Computed values

* ordered SnS0.5Se0.5Te (space group C2, monoclinic), C2-ordered, unlike-pair fraction 50%: B3PW91 calculated band gap 1.47 eV
* ordered Cd0.5Mg0.5S0.5Se0.5 (space group R3m, rhombohedral): PBEsol calculated band gap 1.14 eV
* SrLaPt2P2 (space group P-3m1), +1% biaxial strain in the (0001) plane: PBEsol calculated band gap 0.00 eV
* FeCoPd4Ni10 (space group C2/m), +1% uniaxial strain along [010]: HSE03 calculated band gap 0.00 eV
* ordered Hf0.75Zr0.25O2 (space group Amm2, orthorhombic): optB88-vdW calculated band gap 4.45 eV
* rock-salt NpN: HSE06 calculated band gap 0.00 eV [expt.: band gap = 0 eV (NaCl type, metallic, no gap)]
* Sc4AgNi2Zn (space group R-3m): HISS calculated band gap 0.00 eV
* Cd3N2 (space group C2/m, monoclinic): PBEsol calculated band gap 0.00 eV
* WMo2TiSe8 (space group P3m1, trigonal), uniaxial strain ∥ [11-20]: +3.6%, transverse dimensions constant: HSE06+D3(BJ) calculated band gap 0.00 eV
* CsLaTi2O6 (space group P4/mmm, tetragonal): HSEsol calculated band gap 2.95 eV
* IrPdNi4Ge4Si2 (space group I4mm, tetragonal): r2SCAN calculated band gap 0.00 eV
* CsLaCdTe3 (space group Cmcm, orthorhombic), uniaxial strain ∥ [100]: +1.5%, transverse dimensions constant: HSE06 calculated band gap 2.51 eV
* CaTa2O6 (space group C2/m, monoclinic): HSE06 calculated band gap 5.82 eV [expt.: CaTa2O6 (phase not stated): band gap = 4.0 eV]
* Al6PSb5 (space group Pmmm, orthorhombic): HSE06 calculated band gap 0.00 eV
* Cs3ClBr2 (space group P-3m1, trigonal): r2SCAN-L calculated band gap 4.73 eV
* ordered Sc0.5In0.5N (space group Cm, monoclinic): LDA calculated band gap 0.84 eV
* Pd3SeS5 (space group R3), +2% biaxial strain in the (0001) plane: v2-sregTM calculated band gap 0.00 eV
* Cd3Sn3Se5Te (space group C2/m, monoclinic): HSEsol calculated band gap 0.00 eV
* Ga2AlPTe3 (space group Cm, monoclinic): M06-2X (remark: doubtful) calculated band gap 3.03 eV
* ordered SnSe0.75Te0.25, sheet: SCAN+rVV10 calculated band gap 1.13 eV
* LaF2I (space group R-3m): DD-r2SCANH calculated band gap 5.79 eV
* SnC2N2O2 (space group P-1, triclinic): DD-r2SCANH calculated band gap 5.22 eV
* Ni2Fe (space group P2/m), +5.4% shear strain between [010] and [001]: r2SCAN calculated band gap 0.00 eV
* C2N2Te3 (space group Pnma, orthorhombic), (100) biaxial strain, ε = +1.2%: HSEsol calculated band gap 2.27 eV
* FeWO4 (space group P-1, triclinic), with the lattice vectors of CuWO4: PBEsol calculated band gap 0.00 eV
* RbK2Cu3Sb2 (space group R-3m, rhombohedral): DD-PBE0+SOC calculated band gap 1.89 eV
* LiBiO3 (space group R3c, rhombohedral): RS-DDH calculated band gap 1.83 eV [expt.: LiBiO3 (Pccn): optical gap = 1.8 eV (diffuse reflectance)]
* Co2NiIr2Al5 (space group P1), P1 order: HSEsol calculated band gap 0.00 eV
* Cd3InTa2Pd18 (space group I4mm, tetragonal): HSE06 calculated band gap 0.00 eV
* CaMgPd2Si2 (space group P-3m1, trigonal), +1% uniaxial deformation along [11-20]: rSCAN calculated band gap 0.00 eV
* chalcopyrite AgGaSe2 (space group I-42d), at 2 GPa: LDA calculated band gap 0.23 eV [expt.: AgGaSe2 (chalcopyrite, I-42d) at ambient pressure: band gap = 1.82 eV]
* α-PbO (space group P4/nmm), +1% uniaxial strain along [100]: MN15 calculated band gap 3.40 eV [expt.: unstrained PbO (α-PbO litharge, tetragonal, P4/nmm): band gap = 1.92 eV]